Simulation summary

With DFT (r2SCAN), we obtain for amorphous SiO₂/largely crystalline HfO₂ with a mixed oxide layer of 75% B and 25% La (remark: a learned potential made the glass) a threshold shift of -0.348 V, an added thickness of 2.352 Å and an energy per cation from its crystalline oxide of -0.151 eV.
With r2SCAN+rVV10, we obtain for hexagonal WN(101̄0)/orthorhombic PdSe₂(001) a shortest distance across of 2.67 Å and an interface dipole of 0.51 eV.
With r2SCAN with HSE06 band edges, we obtain for PtPb₄/Cd₂SeTe(110) (remark: this method failed its lab check) an electron barrier of 0.30 eV and a hole barrier of 0.79 eV.
Calculations on Fd-3m Si(110) on Pna21 LiB3O5(100) with r2SCAN+rVV10 with HSE06 band edges yield a valence offset (film less substrate) of 5.20 eV and a conduction offset (film less substrate) of -2.10 eV.
With r2SCAN+rVV10 with HSE06 band edges, we obtain for tetragonal AlInP₂(100) [zincblende (110)] deposited on cubic Rb₂PbCl₆(110) a valence offset (film less substrate) of 1.85 eV and a conduction offset (film less substrate) of 1.76 eV.
Calculations on a Ta₃Ag gate electrode on amorphous SiO₂ with DFT (r2SCAN) (remark: a learned potential made the glass) yield an effective work function of 3.882 eV, a work function of the parted electrode of 3.844 eV and a unrelaxed work of separation of 1.208 J/m².
Calculations on cubic SrS(100)/rhombohedral Tl₂O(0001) with r2SCAN+rVV10 yield a work of separation of 0.36 J/m², a shortest distance across of 3.66 Å and an interface dipole of -0.25 eV.
Calculations on AlN/Al0.8125Ga0.1875N on AlN(0001) with HSE06 + SOC yield an electron barrier from the first layer into the second of -0.369 eV, a computed first layer's gap of 5.636 eV and a computed second layer's gap of 5.180 eV.
Calculations on Fm-3m Cu(111) on Fdd2 Au2O3(110) with r2SCAN+rVV10 yield a shortest distance across of 1.89 Å and an interface dipole of -1.14 eV.
With DFT (r2SCAN), we obtain for a crystalline Mo₃Zr gate electrode on amorphous HfO₂, with 4.5 interfacial O atoms per nm² (remark: a learned potential made the glass; this method failed its lab check) an effective work function of 4.021 eV.
Calculations on MoRh₃/Ge(001) with DFT (r2SCAN) yield an interface energy of 0.00 J/m².
Calculations on bilayer Ca(OH)₂ with r2SCAN+rVV10 yield a work of separation of 0.45 J/m², a shear stiffness of 30.6 GPa/nm and a gap between the layers' outermost nuclei of 0.557 Å.
With r2SCAN+rVV10, we obtain for R3m MoS2(0001) on R-3c Ga2O3(0001) a work of separation of 0.44 J/m², a shortest distance across of 2.80 Å and an interface dipole of -0.48 eV.
Calculations on Zr₃Cu₄Si₂/InGaAs₂(110) with DFT (r2SCAN) yield an interface energy of -0.01 J/m².
Calculations on orthorhombic Co₂Si(001)/hexagonal La(0001) with r2SCAN+rVV10 yield a work of separation of 3.28 J/m², a shortest distance across of 2.36 Å and a contact potential of 1.53 eV.
With r2SCAN with hybrid band edges, we obtain for amorphous Ba0.8Ta0.2O1.3 on GaN (remark: a learned potential made the glass) a hole barrier of 0.188 eV.
Calculations on F-43m ZnTe(100) on I-42d CdSnAs2(100), fit 3 with hybrid DFT (HSE06) (remark: not checked against measurements) yield a valence offset (film less substrate) of -0.50 eV and a conduction offset (film less substrate) of 1.35 eV.
With r2SCAN+rVV10 with HSE06 band edges, we obtain for the hexagonal Cr₂AlC(0001)/PbFCl-type NdSF(001) contact (remark: this method failed a lab check: a barrier's change between two metals on one substrate; 4f levels left out) an electron barrier of -0.15 eV and a hole barrier of 2.21 eV.
With DFT (r2SCAN), we obtain for Lu₅Si₃/Si(001), with Pt segregation an interface energy of 0.49 J/m².
With r2SCAN+rVV10, we obtain for orthorhombic CaAg(010)/monoclinic As₂Se₃(010) a shortest distance across of 2.61 Å and an interface dipole of -2.01 eV.
Calculations on the amorphous Si₀.₈Sm₀.₂O₁.₉–GaN interface with DFT (r2SCAN) (remark: a learned potential made the glass) yield an insulator density of 3.104 g/cm³ and an insulator's optical permittivity of 2.392.
Calculations on the cubic YMg(110)/cubic Gd₂O₃(110) contact with r2SCAN+rVV10 with HSE06 band edges (remark: this method failed a lab check: a barrier's change between two metals on one substrate; 4f levels left out) yield an electron barrier of 0.93 eV and a hole barrier of 4.46 eV.
With r2SCAN+rVV10, we obtain for orthorhombic Pt₂Ge₃(001)/rhombohedral As(0001) a work of separation of 0.83 J/m², a shortest distance across of 2.46 Å and a contact potential of 0.30 eV.
Calculations on trigonal SrMg₂Sb₂(0001)/ilmenite-type CaSnO₃(0001) with r2SCAN+rVV10 yield a work of separation of 1.04 J/m², a shortest distance across of 2.01 Å and an interface dipole of 3.39 eV.